- fluorinated wurtzite ZnO(0001), with 5.6 bridging F per nm², surface Zn atom (bonded to 3 O and F; 1.3 Å below the surface's top heavy atom; one of 6 alike): r2SCAN+rVV10 (remark: the slab has an unscreened polarization field) d_min(Zn–O) 1.93 Å, longest Zn-O bond distance 1.94 Å, interatomic distance between bonded Zn and F atoms 2.07 Å
- clean amorphous InGaZnO4, surface Zn atom (bonded to 3 O, and to N of the adsorbate; 1.5 Å below the adsorbate-free surface's top heavy atom) beside intact adsorbed ZrCp(NMe2)3, adsorbed at an areal density of 0.86/nm²: r2SCAN+rVV10 (remark: one small patch, and a learned potential made the glass; at best metastable, as a reacted form is lower) d_min(Zn–O) 1.95 Å, longest Zn-O bond distance 2.09 Å, surface–adsorbate Zn–N bond length 2.06 Å